Computed values

ThOs₂Si₂ in I4/mmm, tetragonal by r²SCAN => nearest neighbours (Os–Si) 2.40 Å, nearest neighbours (Th–Os) 3.23 Å
Na₃Gd₂(BO₃)₃ in Amm2, orthorhombic by r²SCAN => nearest neighbours (B–O) 1.36 Å, nearest neighbours (Na–O) 2.30 Å, nearest neighbours (Gd–O) 2.33 Å
FeAl₂ in Cmcm, orthorhombic by r²SCAN => nearest neighbours (Fe–Al) 2.52 Å, nearest neighbours (Al–Al) 2.58 Å
C₇H₁₆AgN₃O₄ in P-1, triclinic by r²SCAN+rVV10 => nearest neighbours (N–H) 1.02 Å, nearest neighbours (C–H) 1.09 Å, nearest neighbours (O–N) 1.25 Å, nearest neighbours (C–O) 1.42 Å, nearest neighbours (Ag–N) 2.12 Å
CuGaTeSe in R3m, rhombohedral by r²SCAN+rVV10 => nearest neighbours (Cu–Se) 2.42 Å, nearest neighbours (Cu–Te) 2.49 Å, nearest neighbours (Ga–Te) 2.56 Å
SrAgFe₂Cl₈ in C2/m, monoclinic by r²SCAN+U+rVV10 => nearest neighbours (Fe–Cl) 2.18 Å, nearest neighbours (Ag–Cl) 2.49 Å, nearest neighbours (Sr–Cl) 2.80 Å
CsPtH₂F₈ in P-1, triclinic by r²SCAN => nearest neighbours (H–F) 0.96 Å, nearest neighbours (Pt–F) 1.88 Å, nearest neighbours (Cs–F) 3.09 Å
KCuMnSe2S in Cmcm by r²SCAN => nearest neighbours (Cu–S) 2.26 Å, nearest neighbours (Cu–Se) 2.38 Å, nearest neighbours (Mn–Se) 2.55 Å, nearest neighbours (K–S) 3.24 Å
Nb₂Fe₃Co in R-3m, rhombohedral by r²SCAN => nearest neighbours (Fe–Co) 2.43 Å, nearest neighbours (Nb–Fe) 2.84 Å
Hf₃Ni₂Ir in Cmmm, orthorhombic by r²SCAN => nearest neighbours (Hf–Ni) 2.63 Å, nearest neighbours (Hf–Ir) 2.75 Å
Y2CuAuAl6 in P4mm by r²SCAN => nearest neighbours (Cu–Al) 2.34 Å, nearest neighbours (Au–Al) 2.45 Å, nearest neighbours (Y–Al) 3.10 Å
HfV₅Mo₆ in Immm, orthorhombic by r²SCAN => nearest neighbours (V–Mo) 2.59 Å, nearest neighbours (Hf–Mo) 2.73 Å
Y₂Pt₅Cu₅ in Pmmm, orthorhombic by r²SCAN => nearest neighbours (Cu–Cu) 2.52 Å, nearest neighbours (Pt–Cu) 2.59 Å, nearest neighbours (Y–Pt) 2.90 Å
LiTmNiSn in F-43m by r²SCAN => nearest neighbours (Li–Sn) 2.79 Å, nearest neighbours (Li–Tm) 2.79 Å, nearest neighbours (Tm–Ni) 2.79 Å
MoMnFeAl in P4mm, tetragonal by r²SCAN => nearest neighbours (Fe–Al) 2.58 Å, nearest neighbours (Mo–Fe) 2.58 Å, nearest neighbours (Mn–Al) 2.65 Å
SrTa₄S₈ in C2/m, monoclinic by r²SCAN => nearest neighbours (Ta–S) 2.43 Å, nearest neighbours (Sr–S) 2.93 Å
ZrIr₅Al₄ in P4/mmm, tetragonal by r²SCAN => nearest neighbours (Ir–Al) 2.57 Å, nearest neighbours (Zr–Ir) 2.89 Å
LaNi₂RuB in P4/mmm, tetragonal by r²SCAN => nearest neighbours (Ni–B) 2.05 Å, nearest neighbours (Ru–B) 2.10 Å, nearest neighbours (La–Ru) 2.90 Å
LiRhZrO₄ in Imma, orthorhombic by r²SCAN => nearest neighbours (Li–O) 1.95 Å, nearest neighbours (Rh–O) 2.07 Å, nearest neighbours (Zr–O) 2.11 Å
Ca4CdTe5 in R-3m by r²SCAN+rVV10 => nearest neighbours (Cd–Te) 3.06 Å, nearest neighbours (Ca–Te) 3.16 Å
Mn₃Pa₂O₈ in C2/m, monoclinic by r²SCAN+U => nearest neighbours (Pa–O) 2.07 Å, nearest neighbours (Mn–O) 2.12 Å
RbBe₄P₃ in P4/mmm, tetragonal by r²SCAN => nearest neighbours (Be–P) 2.16 Å, nearest neighbours (Rb–P) 3.48 Å
WFePt₆ in C2/m, monoclinic by r²SCAN => nearest neighbours (W–Pt) 2.73 Å, nearest neighbours (Pt–Pt) 2.74 Å, nearest neighbours (Fe–Pt) 2.76 Å
Rb₂AgRhBr₆ in P-3m1, trigonal by r²SCAN+rVV10 => nearest neighbours (Rh–Br) 2.52 Å, nearest neighbours (Ag–Br) 2.81 Å, nearest neighbours (Rb–Br) 3.59 Å
BaReF₈ in P4/nmm, tetragonal by r²SCAN => nearest neighbours (Re–F) 1.92 Å, nearest neighbours (Ba–F) 2.79 Å
Y3CrC3 in Cmcm by r²SCAN => nearest neighbours (Cr–C) 1.83 Å, nearest neighbours (Y–C) 2.46 Å
AlTeI in C2/m, monoclinic by r²SCAN+rVV10 => nearest neighbours (Al–I) 2.49 Å, nearest neighbours (Al–Te) 2.67 Å
Ra₂MgNpO₆ in Fm-3m, cubic by r²SCAN+U => nearest neighbours (Np–O) 2.08 Å, nearest neighbours (Mg–O) 2.16 Å, nearest neighbours (Ra–O) 3.00 Å
Na₃CoPd₃O₈ in C2/m, monoclinic by r²SCAN+U => nearest neighbours (Pd–O) 2.03 Å, nearest neighbours (Co–O) 2.05 Å, nearest neighbours (Na–O) 2.28 Å
ordered Mg₁.₅Zn₀.₅Cu in P4/mmm, tetragonal by r²SCAN => nearest neighbours (Mg–Cu) 2.70 Å, nearest neighbours (Mg–Zn) 2.81 Å
Rb₂BeGeBr₆ in R3, rhombohedral by r²SCAN+rVV10 => nearest neighbours (Be–Br) 2.08 Å, nearest neighbours (Ge–Br) 2.50 Å, nearest neighbours (Rb–Br) 3.56 Å
YAtBr₂ in C2/m, monoclinic by r²SCAN+rVV10 => nearest neighbours (Y–Br) 2.79 Å, nearest neighbours (Y–At) 3.11 Å